PBE gives a GaInN2(11-20) slab (space group R-3m) (thickness t = 4.8 Å) a WF of 4.70 eV.
PBE gives the (10-11) surface of GeSb2Se4 (space group R-3m) (3.5 Å film) a WF of 4.77 eV.
PBEsol predicts that a (10-10) surface slab of AlCu (slab thickness ca. 7 Å, Miller indices {211} referred to the underlying cubic lattice) has a WF of 4.33 eV.
PBEsol predicts that a TiTaCoAl3(010) slab (space group Amm2) (thickness t = 3.7 Å) has a WF of 3.65 eV.